{"formula": "beta-Si3N4", "sg": "P63/m", "case": "Hf on Si's site next to interstitial O, charge -1, spin 1/2, about C1 symmetry", "xc": "hybrid DFT (HSE06)", "remark": "this charge is never the stable one", "summed spin population Σρ(Hf) [electrons]": -0.01, "summed spin population Σρ(N) [electrons]": 0.53, "summed spin population Σρ(O) [electrons]": 0.49, "summed spin population Σρ(Si) [electrons]": 0.00}
{"formula": "InGaZnO4 (R3m) with La on 6.25% of the In sites (7.7×10²⁰ cm⁻³)", "case": "crystal with Ga and Zn in separate layers, periodic array of neutral dopants, at the undoped r2SCAN lattice, no spin-orbit coupling", "xc": "TASK on r2SCAN geometries", "remark": "the same calculation in HSE06 missed its lab check", "computed energy gap change due to doping, between the band edges of host character [eV]": 0.079}
{"formula": "gas-phase dissociative ionization e⁻ + CoCp(CO)(NMe3) → Co(CO)(NMe3)⁺ + Cp + 2 e⁻", "xc": "r2SCAN-D4//ωB97X-D3(BJ)", "remark": "not checked against measurements; the double hybrid and the other functionals disagree; a ground state's spin is unsure", "minimum energy thermochemically required for the reaction at 0 K [eV]": 8.73}
{"formula": "zincblende InP", "case": "O_P–Hᵢ, charge +2, Cs symmetry, local vibrational mode: the 2nd highest of 5, a bend or wag of H across its bond to O", "xc": "HSE06 at r2SCAN's lattice", "remark": "the structure may be metastable in r2SCAN", "harmonic wavenumber for a supercell of 64 lattice sites with single-k-point sampling [1/cm]": 970}